First-principles data

Formula; Space group; System; Theory; Remark; Result
[ZrCl(OH)4(H2O)]⁻ in aqueous solution; -; dist. oct., spin mult. 1; ωB97M-V/SMD//B3LYP-D4 with no outer waters; -; "Wiberg bond order of the Zr–Cl bond 0.47; lowest Zr–OH Wiberg bond index 0.73; maximum Zr–OH Wiberg bond index 0.83; Zr–OH₂ bond order (Wiberg) 0.24"
reduced-density amorphous InGaZnO4 (ρ = 4.75 g cm⁻³); -; "In atom (with a share of the trapped electrons; neighbours O at 2.15, 2.22, 2.23 and 2.23 Å; nearest metal Ga at 2.71 Å; 5.23 Å from the defect) at an O vacancy holding one H (charge -1; as H on metal; the missing O was bonded to 2 Ga and 1 Zn; nearest metals Zn at 1.7 Å, Ga at 1.7 Å, Ga at 2.9 Å, Ga at 3.5 Å and In at 3.8 Å)"; r2SCAN ΔSCF; "not checked against measurements; a learned potential made the glass; metals trap two of the electrons, and in HSE06 such forms are almost never as stable as charge +1; without the cell's charged background, about 0.2 eV higher per unit of positive charge"; In 3d BE shift vs. mean In BE of the defect-free film -0.56 eV
amorphous In-Zn-O with In:Zn = 1:1; -; O atom (of those within 4 Å) whose 1s level changes most at interstitial H (charge -1); LAK ΔSCF on r2SCAN geometries; "not checked against measurements; a learned potential made the glass; without the cell's charged background, about 0.2 eV higher per unit of positive charge; some sites may ionize in a larger cell; some sites include a lasting rearrangement of the glass; most sites probably have a lower form"; "average O 1s binding energy shift of 16 sites with respect to the O average in the defect-free film -0.41 eV; O 1s binding energy minus its mean over O atoms in the defect-free film, lowest of 16 sites -1.13 eV; O 1s core-level shift (CLS) from the mean O 1s BE of the defect-free film, maximum across 16 sites 0.16 eV; mean O 1s binding-energy shift of the 3 sites coordinated by 2 In and 1 Zn, referenced to the mean for O in the defect-free film -0.39 eV; mean O 1s binding-energy shift of the 4 sites coordinated by 2 In and 2 Zn, referenced to the mean for O in the defect-free film -0.38 eV; mean O 1s binding-energy shift of the 3 sites coordinated by 3 In and 1 Zn, referenced to the mean for O in the defect-free film -0.52 eV"
alpha-Al2O3; R-3c; Ge-vacancy pair (Ge_{Al}–V_{Al}), charge 0, spin 1, about C1 symmetry, nucleus: Al with 6 O at 1.82 to 2.00 Å, 1.93 Å from the atom with the most spin; DD-PBE0 on HSE06 geometries; the ground state is unsure; "²⁷Al nuclear quadrupole coupling constant (NQCC) 3.39 MHz; integrated spin magnetization in the atom's Voronoi volume -0.007 electrons"
HfO2 (amorphous, 6.7 surface OH per nm²); -; "C atom (in C5HF6O2; bonded to H and 2 C) of reacted hexafluoroacetylacetone (enol) (split into C5HF6O2 (on Hf) and H (on O)), areal coverage of 0.84 per square nanometer"; PBEsol ΔSCF on r2SCAN+rVV10 geometries; "its lab check passed, but had no case like this; one small patch, and a learned potential made the glass; other products may be lower"; C 1s core-level binding energy (CLBE, from the surface's pre-adsorption vacuum level, aligned to one measured peak) 289.33 eV
clean (0001) facet of Ru; -; "reaction Ta(NtBu)(NMe2)3 → Ta(NtBu)(NMe2)2* + NMe2* (Ta(NtBu)(NMe2)3 = (tert-butylimido)tris(dimethylamido)tantalum) at a full inhibitor layer of (dimethylamino)trimethylsilane (bound by SiMe3(NMe2) → SiC5H14N* + ½ H2; 1.9 per nm²), 1.57 nm² supercell, gas pressure 10 Pa"; transition-state theory on rev-vdW-DF2//r2SCAN+rVV10; "not checked against measurements; from a constrained structure, not a true saddle; the inhibitors move aside, over an unknown barrier; with estimated vibrations"; log10(k/s⁻¹) from the adsorbed state at 250 °C -8.3
t-phase ZrO2 (space group P42/nmc) with 12.5 cation% Sc and 12.5 cation% Ta; -; fully relaxed, single Zr24Sc4Ta4O64 SQS; r2SCAN+rVV10; this method missed its lab check; "average clamped static dielectric constant 50.4; smallest principal component of the clamped static dielectric tensor 20.3; median principal value of the static relative permittivity tensor, constant strain 55.9; largest principal low-frequency dielectric constant, clamped (fixed strain) 75.1"
amorphous phase of SiO2; -; one CO molecule, single-cell bottleneck in a ring containing 9 silicon and 9 oxygen atoms, center-to-nearest-atom distance 2.56 Å in the pristine glass, closest approach 2.74 Å between C and O; r2SCAN+rVV10; a learned potential made the glass; "hopping distance for the barrier crossing 3.2 Å; net displacement of the most displaced host atom in the barrier-crossing event 0.2 Å; diffusion barrier of that individual hop from its less stable site, with coarser settings 0.03 eV; Em of that single hop from its lower-energy site (coarser settings) 0.22 eV"
Pt; Fm-3m; Pt-site Ag at the (111) ISF; PBEsol on r2SCAN geometries; not checked against measurements; ΔE_seg (site adjacent to the fault plane, nearest position, negative = segregation favored) -0.063 eV
W; Im-3m; in hydrostatic tension; PBEsol; -; "stress under hydrostatic tension at 0.8% mean linear strain 7.36 GPa; stress under hydrostatic tension at 2% mean linear strain 17.0 GPa; stress under hydrostatic tension at 4% mean linear strain 29.8 GPa; stress under hydrostatic tension at 6% mean linear strain 39.1 GPa; stress under hydrostatic tension at 8% mean linear strain 45.7 GPa; stress under hydrostatic tension at 10% mean linear strain 50.1 GPa"
amorphous HfO2 sandwiched between TiN(001) electrodes with 5.2 additional O atoms/nm²; -; "Ti atom (bonded to 1 F at 1.92 Å and 5 N at 2.08 to 2.17 Å; bonded to the added F; in the electrode's outer plane) at F on O's site (1.9 Å into the amorphous HfO2 from the electrode's outer plane) in a stack"; PBEsol ΔSCF on r2SCAN geometries; "atoms' shifts narrowly missed their lab check; one small model of the interface; the stack has a lower, rebuilt form"; "Ti 2p core-level shift relative to the same atom in the defect-free structure 0.05 eV; contribution of initial-state effects to the titanium 2p XPS shift compared with the same atom without the defect 0.55 eV; final-state component of the Ti 2p CLS vs. the same atom in the defect-free cell -0.50 eV"
amorphous oxide with a metal composition of In:Ga:Zn = 3:1:2; -; "Ga atom (bonded to 5 O; 3.29 Å from the defect) at an O vacancy holding one H (charge -1; as H on metal; the missing O was bonded to 3 In and 1 Zn; nearest metals In at 1.7 Å, In at 2.1 Å, In at 2.5 Å, In at 2.7 Å and Zn at 3.7 Å)"; LAK on r2SCAN geometries; "such values missed their lab check; a learned potential made the glass; it may ionize in a larger cell; metals trap two of the electrons, and in HSE06 such forms are almost never as stable as charge +1"; ⁷¹Ga quadrupolar coupling constant C_Q 10.8 MHz